Formula, System, Method, Remark, Result
an NbOI2-type monolayer of NbOCl2, "at -2% strain along the halogen-bridged axis with the other axis held, in a form with no polar shift, on the polar form's lattice", LDA, not checked against measurements, energy difference ΔE (this structure minus the polar one) 4.04 meV per 8-atom cell
an adlayer of CH3 on Cu(111), 0.9 nm² cell, RPBE//rev-vdW-DF2, -, "average chemisorption or physisorption energy per adsorbate at 8.9 per nm², negative if bound -0.85 eV; average chemisorption or physisorption energy per adsorbate at 10.0 per nm², negative if bound -0.74 eV"
InGaZnO₄ with an amorphous structure, "Ga atom (neighbours O at 1.83, 1.86, 1.87, 2.04 and 2.06 Å; nearest metal Ga at 2.82 Å), defect-free quenched configuration #3", r²SCAN, not checked against measurements; a learned potential made the glass, "Ga 1s binding energy shift without final-state effects, relative to the Ga average in the defect-free film -0.25 eV"
(O₂)_i in amorphous In–Ga–Zn–O (In:Ga:Zn = 1:1:4), -, HISS, "a learned potential made the glass; not checked against measurements, and a related check on crystals missed", standard deviation over sites beside voids of the effective correlation energy U 0.44 eV
Cl substituting for Si at the coincidence interface of Si-terminated NiSi2(111) with Ti-terminated TiN(111), "most favorable segregation site, 1 solute per 0.88 nm², supercell with 7:12 surface cells, rotation angle 10.9°, in-plane strains in TiN of -2.8% and -2.8%", r²SCAN, "an idealized interface, with no sites tried inside the TiN", "nearest Ni neighbour distance from the Cl solute 2.27 angstrom; nearest Ti neighbour distance from the Cl solute 2.27 angstrom; nearest Si neighbour distance from the Cl solute 2.67 angstrom; nearest N neighbour distance from the Cl solute 3.09 angstrom; Bader partial charge of the Cl impurity atom -0.87 e; atomic magnetic moment of the Cl solute, Hirshfeld partitioning 0.00 Bohr magnetons"
clean (100) surface of MgO, "reaction Mg* + MoF6(g) → [1 Mo in Mg's place, with 4 F adsorbed]* + MgF2(g) at a top Mg atom (originally bonded to 5 O), 1.41 nm² surface cell", HSE06-D3(BJ)//r2SCAN+rVV10, not checked against measurements, calculated reaction energy of the conversion reaction -2.29 eV
the gas-phase reaction ZrCp2(NMe2)2 → ZrCp2(NMe2) + NMe2, -, ωB97M-V//PBE0-D3(BJ), not checked against measurements, bond strength as the dissociation enthalpy at T = 298 K 284.4 kJ mol⁻¹; reaction free energy at 298 K and 1 bar 224 kJ mol⁻¹; reaction free energy at 500 K and 1 bar 184 kJ mol⁻¹; reaction free energy at 700 K and 1 bar 144 kJ mol⁻¹
pair of neutral Tc and Au atoms in vacuum, lowest electronic state identified, scalar-relativistic r2SCAN, -, energy of the second-lowest electron configuration found relative to the lowest at r = 0.9 Å 0.20 eV; energy of the second-lowest electron configuration found relative to the lowest at r = 1 Å 0.56 eV; energy of the second-lowest electron configuration found relative to the lowest at r = 1.1 Å 0.33 eV; energy of the second-lowest electron configuration found relative to the lowest at r = 1.2 Å 0.03 eV; energy of the second-lowest electron configuration found relative to the lowest at r = 1.3 Å 0.21 eV; energy of the second-lowest electron configuration found relative to the lowest at r = 1.4 Å 0.28 eV
4H-SiC, "P–N defect pair (P_Si–Nᵢ), 4H polytype, charge 0, Cs symmetry, local vibrational mode: the highest of 3, an asymmetric C-N-P stretch", HSE06 at r2SCAN's lattice, -, vibrational frequency in the harmonic approximation 1411 cm^-1
rutile-phase TiO₂ with 1 substitutional Hf on the Ti sublattice per 8-formula-unit supercell, "(110) film at +2% biaxial strain, space group Cm, the ideal rutile cell's axes a ≤ b", PBEsol, not checked against measurements; functionals disagree on whether it's polar; for one orientation of the dopants; undoped rutile TiO2 comes out much too soft; includes local shifts around the defects, average polar displacement of Ti along a 0.025 angstrom; site-averaged Ti polar displacement δb 0.025 angstrom; site-averaged Ti polar displacement δc 0.048 angstrom
clean Ru(0001), "reaction [C4H10O3P]H* + HfCl4 → [C4H10O3P]HfCl3* + HCl at a full inhibitor layer of butylphosphonic acid (bound by BuPO3H2 → PC4H10O3* + ½ H2; 5.7 per nm²), less one molecule per cell,, 1.57 nm² supercell", r2SCAN+rVV10, the reference layer relaxed to a lower form, Bader charge on the reacting O atom in the transition state -1.44 e; Bader charge on the reacting H atom in the transition state 0.62 e; Bader charge on the reacting Hf atom in the transition state 2.58 e; Bader charge on the reacting Cl atom in the transition state -0.69 e
amorphous SiO2 with 4.1 OH per nm², "reaction [C2H3O2]* + Hf(NMe2)4 → NMe2* + [C2H3O2]Hf(NMe2)3 (Hf(NMe2)4 = tetrakis(dimethylamido)hafnium) at a full inhibitor layer of acetic acid (bound by AcOH + OH* → C2H3O2* + H2O; 3.4 per nm²), 1.45 nm² cell, gas at 10 Pa", transition-state theory on HSE06-D3(BJ)//r2SCAN+rVV10, not checked against measurements; one patch of a glass that a learned potential made; the slab has a lower form; with estimated vibrations, −kB d ln k_des/d(1/T) of the gaseous product at 250 °C 0.92 eV; base-10 logarithm of the product desorption rate constant in s⁻¹ at 250 °C 12.2